{"compound": "CdI2 (cadmium iodide)", "system": "Ag incorporated on the Cd sublattice (Ag_Cd) in a sheet, 1/16 substitution", "method": "optPBE-vdW", "E_vac − E_F [eV]": 6.2}
{"compound": "tetragonal Ag7Cu3", "space_group": "P4/mmm", "system": "(101) face, 8.5 Å thick film", "method": "r2SCAN+SOC", "remark": "doubtful: it includes the strain energy of another functional's geometry", "surface energy σ [J/m²]": 1.3}
{"compound": "hexagonal Sn (tin)", "space_group": "P63/mmc", "system": "(0001) face, slab thickness 15.1 Å, H-passivated", "method": "PBEsol", "calculated VBM–CBM gap [eV]": 0.0, "experimental value": "bulk Sn (α, Fd-3m): band gap 0.0 eV (0 K)"}
{"compound": "monoclinic Hf3S2Se6Zr", "space_group": "Pm", "system": "2D sheet, 2 monolayers", "method": "TPSS", "valence band maximum below the vacuum level [eV]": 5.7}
{"compound": "tetragonal As2CuO2Y2Zn", "space_group": "P-4m2", "system": "neutral Zn vacancy (V_Zn), 32-atom supercell, referenced to the pure elements", "method": "PBEsol", "E_f [eV]": 1.7}
{"compound": "Mg3Y3CuGe2", "space_group": "P-62m", "method": "HSE06", "calculated VBM–CBM gap [eV]": 0.0}
{"compound": "cubic NiSc", "space_group": "Pm-3m", "method": "LDA", "electronic DOS in a window of about ±0.2 eV centered on the Fermi energy [states/eV per atom]": 0.633, "Fermi velocity averaged over the Fermi surface [10⁵ m/s]": 6.116}
{"compound": "tetragonal AlPt4Sc2Si3", "space_group": "P-4m2", "system": "In incorporated on the Si sublattice (In_Si) (8-fold site), 1/12 substitution", "method": "r2SCAN+SOC", "electronic DOS in a window of about ±0.4 eV centered on the Fermi energy [states/eV per atom]": 0.510}
{"compound": "tetragonal Au2RhY", "space_group": "I-4m2", "system": "(100) face, 10.4 Å thick film", "method": "r2SCAN", "nearest-neighbor distance averaged over all atoms [Å]": 2.827, "film thickness t from the outermost nuclear positions [Å]": 8.590, "min. internuclear distance [Å]": 2.746}
{"compound": "perovskite calcium stannate", "method": "HSE06", "a-axis lattice constant [Å]": 5.674, "b [Å]": 7.888, "unit-cell edge length c [Å]": 5.510, "theoretical density [g cm⁻³]": 5.569, "nearest-neighbor distance averaged over all atoms [Å]": 2.113, "min. internuclear distance [Å]": 2.059, "experimental value": "a = 3.92 Å (perovskite, cubic or pseudocubic cell, on the paper's own axes), density 5.572 g/cm³ (perovskite type, X-ray cell volume)"}
{"compound": "tetragonal AlGa2Ir3", "space_group": "P4/mmm", "method": "PBEsol", "calculated VBM–CBM gap [eV]": 0.0}
{"compound": "monoclinic InPd", "space_group": "C2/m", "method": "r2SCAN", "calculated VBM–CBM gap [eV]": 0.0, "experimental value": "InPd (B2, Pm-3m): band gap 0 eV (a metal, no gap)"}
{"compound": "tetragonal Ag9Cu", "space_group": "P4/mmm", "system": "(101) face, 11.3 Å thick film", "method": "r2SCAN", "electronic DOS in a window of about ±0.2 eV centered on the Fermi energy [states/eV per atom]": 0.269}
{"compound": "sudovikovite (platinum diselenide)", "system": "Ga incorporated on the Pt sublattice (Ga_Pt), 1/9 substitution", "method": "PET-OMAD-S (machine-learned potential)", "remark": "doubtful: it includes the strain energy of another functional's geometry", "substitution energy [eV]": 0.1}
{"compound": "tetragonal AuCu9Pt2", "space_group": "P4/mmm", "system": "neutral Pt vacancy (V_Pt), calculated in a cell of 48 atoms", "method": "r2SCAN+SOC", "electronic DOS in a window of about ±0.4 eV centered on the Fermi energy [states/eV per atom]": 0.327}
{"compound": "Ca2Y3S6", "space_group": "C2/m", "system": "Cl substituting for S (site 2 of 2), 1 in 18", "method": "LDA", "electronic DOS in a window of about ±0.4 eV centered on the Fermi energy [states/eV per atom]": 0.298}